rev-vdW-DF2 gives adsorbed CpHf(NMe2)3 on an adsorbate-free W(110) surface (associative (non-dissociative) adsorption at 0.88 nm⁻²) (remark: partly dissociated, with a bond stretched by over 18%) a d_min(Hf_ads-W_surf) of 3.03 Å.